Within RPBE ΔSCF on r2SCAN+rVV10 geometries, a surface Ru atom (bonded to 6 Al and 4 Ru, and to I of the adsorbate; level with the adsorbate-free surface's top heavy atom; one of 6 alike) beside reacted TiI4 (split into I3Ti (on Al and Ru) and I (on Al and Ru)) on bare RuAl(110) (coverage 1.00 per nm²) (remark: its lab check passed, but had no case like this; other products may be lower) is found to have a Ru 3d5/2 relative binding energy (substrate line set to zero) of -0.12 eV.